Computed values

According to DFT (r2SCAN), C (space group Fd-3m, no. 227) (fully relaxed (111)[11-2] shear deformation) has a d(C–C) (most elongated C–C bond, shear strain γ = 17.5%) of 1.613 Å, a d(C–C) (most elongated C–C bond, shear strain γ = 21%) of 1.628 Å, a d(C–C) (most elongated C–C bond, shear strain γ = 24.5%) of 1.644 Å, a d(C–C) (most elongated C–C bond, shear strain γ = 28%) of 1.659 Å, a d(C–C) (most elongated C–C bond, shear strain γ = 31.5%) of 1.693 Å and a d(C–C) (most elongated C–C bond, shear strain γ = 33.2%) of 1.727 Å.